LiNbO3-type LiTaO<sub>3</sub>, rhodium dopant on a lithium site
functional: HSE06
remark: less sure for a partly filled d or f shell; an unsure finite-size correction; the carriers may be the host's own; a charge may not be stable; the host's gap is unsure
(5+/4+) defect level above the top of the valence band: 0.61 eV
(5+/4+) defect level below the bottom of the conduction band: 4.82 eV

beta-Si<sub>3</sub>N<sub>4</sub>, oxygen-boron pair (O<sub>N</sub>–B<sub>Si</sub>), on the N site with 3 Si neighbours at a mean 1.74 Å, net spin 1 μB at charge -1 and 0 μB at charge -2, in a metastable form at charge -1
functional: HSE06
remark: one charge is never the lowest (negative U); the pair isn't bound at some charges
(1-/2-) defect level above the top of the valence band: 4.07 eV
(1-/2-) defect level below the bottom of the conduction band: 1.69 eV

an extra Ir atom in amorphous Y2Si2O7, mean over cells' lowest sites
functional: PBEsol on r2SCAN geometries
remark: not checked against measurements; a learned potential made the glass
(3+/1+) defect level above the top of the valence band: 1.47 eV
(1+/1-) defect level above the top of the valence band: 2.61 eV

ferroelectric LiNbO3 (R3c), interstitial Au
functional: DD-RSH-CAM
remark: a lower state may be missing; spin-orbit coupling matters here, and is left out; less sure for a partly filled d or f shell; an unsure finite-size correction; the guest may have taken a host atom's site; this method missed its lab check
(5+/3+) defect level above the top of the valence band: 2.34 eV
(5+/3+) defect level below the bottom of the conduction band: 3.85 eV

cubic ordered Ga<sub>0.75</sub>Al<sub>0.25</sub>P (P-43m, #215), titanium dopant on an aluminum site, an ordered alloy
functional: G0W0 from r2SCAN + r2SCAN relaxation energies
remark: less sure for a partly filled d or f shell; not converged with the cell's size; not checked against measurements
(1+/0) defect level above the top of the valence band: 1.22 eV

tetragonal PbTiO<sub>3</sub> (P4mm, #99), rhodium dopant on a titanium site
functional: r2SCAN with HSE06 band edges
remark: less sure for a partly filled d or f shell; a charge may not be stable; a lower state may be missing; the host's gap is unsure
(2-/3-) defect level above the top of the valence band: 2.80 eV
(2-/3-) defect level below the bottom of the conduction band: 0.25 eV

zircon (ZrSiO<sub>4</sub>), lanthanum-fluorine pair (La<sub>Zr</sub>–F<sub>O</sub>), in its lowest form at each charge
functional: HSEsol
remark: not checked against measurements
(1+/0) defect level above the top of the valence band: 0.22 eV
pressure dependence of the (+1/0) level above E<sub>V</sub>, d(E<sub>T</sub> − E<sub>V</sub>)/dP: -6 meV/GPa
rate of change with pressure of E<sub>C</sub> − E<sub>T</sub> for the (+1/0) level: 31 meV/GPa

Si_Sn in free-standing puckered monolayer SnSe
functional: dielectric-dependent range-separated hybrid r2SCAN
remark: an unsure charge correction; such values missed their lab check
(2+/0) defect level above the top of the valence band: 0.57 eV
(2+/0) defect level below the bottom of the conduction band: 1.62 eV
CTL (+2/0) w.r.t. vacuum: -4.51 eV

corundum (Al<sub>2</sub>O<sub>3</sub>), copper-carbon pair (Cu<sub>i</sub>–C<sub>O</sub>), in its lowest form at each charge
functional: HSE06
remark: not checked against measurements
(0/1-) defect level above the top of the valence band: 5.01 eV
pressure dependence of the (0/-1) level above E<sub>V</sub>, d(E<sub>T</sub> − E<sub>V</sub>)/dP: 15 meV/GPa
rate of change with pressure of E<sub>C</sub> − E<sub>T</sub> for the (0/-1) level: 36 meV/GPa

GaP, tantalum dopant on a gallium site, in its lowest form at each charge
functional: r2SCAN
remark: the spin is unsure; not checked against measurements
(0/1-) defect level above the top of the valence band: 1.81 eV
pressure dependence of the (0/-1) level above E<sub>V</sub>, d(E<sub>T</sub> − E<sub>V</sub>)/dP: -9 meV/GPa
rate of change with pressure of E<sub>C</sub> − E<sub>T</sub> for the (0/-1) level: -10 meV/GPa

Cs adatom on free-standing monolayer 2H-MoS<sub>2</sub>
functional: r2SCAN+rVV10 with spin–orbit coupling
remark: a shallow level, mostly set by the cell's size; depends on the cell's size; such values missed their lab check
(1+/0) defect level above the top of the valence band: 1.37 eV
(1+/0) defect level below the bottom of the conduction band: 0.36 eV
CTL (+1/0) w.r.t. vacuum: -4.75 eV

interstitial Ir in porous organosilicate glass (SiCOH) (methyl:Si ratio 2:3), mean over cells' lowest sites
functional: DD-PBE0 on r2SCAN geometries
remark: not checked against measurements; the glass is a bond-switching model; this method may prefer other sites
(2+/1+) defect level above the top of the valence band: 2.38 eV

CdTe, tellurium–cadmium divacancy (V<sub>Te</sub>–V<sub>Cd</sub>), in its lowest form at each charge
functional: r2SCAN
remark: one charge would lose its carrier to a band; not checked against measurements
(2+/0) defect level above the top of the valence band: -0.20 eV
pressure dependence of the (+2/0) level above E<sub>V</sub>, d(E<sub>T</sub> − E<sub>V</sub>)/dP: -91 meV/GPa
rate of change with pressure of E<sub>C</sub> − E<sub>T</sub> for the (+2/0) level: 170 meV/GPa

4H-SiC (P63mc), P on C's site next to a vacancy of C, on the quasi-cubic site of C and the quasi-cubic site of C, net spin 0 μB at charge +3 and 1 μB at charge +2
functional: r2SCAN
remark: the pair isn't bound at some charges; this method missed its lab check
(3+/2+) defect level above the top of the valence band: 0.47 eV
(3+/2+) defect level below the bottom of the conduction band: 2.14 eV

an extra Mo atom in amorphous Ge2As3Se5, mean over cells' lowest sites
functional: PBEsol on r2SCAN geometries
remark: not checked against measurements; a learned potential made the glass; the guest binds to a flaw of the glass in some cells; this method may prefer other sites; charge or spin leaves the guest in some cells; inside a band
(4+/3+) defect level above the top of the valence band: -0.78 eV

MgZnSe2 (P-4m2), interstitial Ar, an ordered alloy
functional: DD-RSH-CAM
remark: the carriers may be the host's own; a lower state may be missing; this method missed its lab check
(2+/0) defect level above the top of the valence band: 1.09 eV
(2+/0) defect level below the bottom of the conduction band: 2.66 eV

tetragonal Zn<sub>2</sub>SnO<sub>4</sub> (P4<sub>1</sub>22, #91), rhenium dopant on a tin site
functional: G0W0 from r2SCAN + r2SCAN relaxation energies
remark: spin-orbit coupling matters here, and is left out; less sure for a partly filled d or f shell; the host's gap may be too narrow; not converged with the cell's size; not checked against measurements
(3+/2+) defect level above the top of the valence band: 1.20 eV

Si2CN4 (Aea2), Fe on C's site
functional: HSE06
remark: less sure for a partly filled d or f shell; the host's gap may be too narrow; this method missed its lab check
(1+/0) defect level above the top of the valence band: 1.11 eV
(1+/0) defect level below the bottom of the conduction band: 4.67 eV
(0/1-) defect level above the top of the valence band: 2.90 eV
(0/1-) defect level below the bottom of the conduction band: 2.88 eV

HfSiO4 (I41/amd), interstitial Pt
functional: DD-RSH-CAM
remark: a lower state may be missing; spin-orbit coupling matters here, and is left out; less sure for a partly filled d or f shell; a charge may not be stable; this method missed its lab check
(4+/3+) defect level above the top of the valence band: 2.31 eV
(4+/3+) defect level below the bottom of the conduction band: 6.58 eV
(3+/2+) defect level above the top of the valence band: 2.54 eV
(3+/2+) defect level below the bottom of the conduction band: 6.36 eV

cubic ordered Ga<sub>0.25</sub>Al<sub>0.75</sub>P (P-43m, #215), silicon at an interstitial site, an ordered alloy
functional: G0W0 from r2SCAN + r2SCAN relaxation energies
remark: a lower state may be missing; the guest may have taken a host atom's site; an unsure finite-size correction; not converged with the cell's size; not checked against measurements
(4+/2+) defect level above the top of the valence band: 0.69 eV

GaAs, zinc-arsenic pair (Zn<sub>Ga</sub>–As<sub>Ga</sub>), in its lowest form at each charge
functional: DD-r2SCAN
(1+/0) defect level above the top of the valence band: 0.67 eV
pressure dependence of the (+1/0) level above E<sub>V</sub>, d(E<sub>T</sub> − E<sub>V</sub>)/dP: 17 meV/GPa
rate of change with pressure of E<sub>C</sub> − E<sub>T</sub> for the (+1/0) level: 97 meV/GPa

GaAlSb2 (P-4m2), I on Sb's site, an ordered alloy
functional: HSE06
remark: spin-orbit coupling matters here, and is left out
(2+/0) defect level above the top of the valence band: 0.90 eV
(2+/0) defect level below the bottom of the conduction band: 0.19 eV

HfO2 (P42/nmc), Ba on Hf's site
functional: DD-RSH-CAM
remark: the carriers may be the host's own
(0/2-) defect level above the top of the valence band: 2.42 eV
(0/2-) defect level below the bottom of the conduction band: 4.92 eV

InAl3P4 (P-43m), interstitial Si, an ordered alloy
functional: G0W0 from r2SCAN + r2SCAN relaxation energies
remark: a lower state may be missing; a charge may not be stable; the host's gap may be too narrow; not converged with the cell's size; not checked against measurements
(1-/2-) defect level above the top of the valence band: 2.54 eV